Computed values

Task: estimate the ωB97M-V//ωB97X-D3(BJ) result for the gas-phase dissociative electron attachment e⁻ + V(O)Me2 → VMe2⁻ + O (remark: not checked against measurements; unsure, as CCSD(T) disagrees).
Answer: thermochemical threshold energy at 0 K 5.65 eV

Task: estimate the r²SCAN+rVV10 result for the reaction Si-N + NH3 → Si-NH2 + H-N of one molecule with one Si-N bond in a-SiBCN (8 at.% H, Si28B24N54C8H10 supercell) (lowest value found among bonds of this type) (remark: this method missed its lab check on reaction energies; the glass is a bond-switching model; this glass's gap and easiest reactions may be those of defects).
Answer: reaction energy (from the free gas and the empty glass, negative if favourable) -1.71 eV

Q: What does PBEsol on HSE06 geometries give for a hydrogen–oxygen defect pair (H(i)–O(i)) in A-La2O3 (charge 0, spin 1/2, about Cs symmetry, nucleus: O with 1 O at 2.02 Å and 4 La at 2.32 to 2.54 Å, with the most spin) (remark: this charge is never the stable one)?
A: The isotropic ¹⁷O hyperfine coupling a is -76.3 MHz, the axial ¹⁷O hyperfine coupling b (A∥ = a + 2b) is -70.9 MHz, the quadrupole coupling eQVzz/h of ¹⁷O is -6.39 MHz and the net spin on the atom (in its Voronoi cell) is 0.453 electrons.

Q: What does PBEsol on r²SCAN geometries give for zinc diffusing by the vacancy mechanism in TiN (Fm-3m) (substituting for N, as a complex with a vacant N site) (remark: not checked against measurements)?
A: The solute-vacancy binding energy (positive if they attract) is -0.04 eV.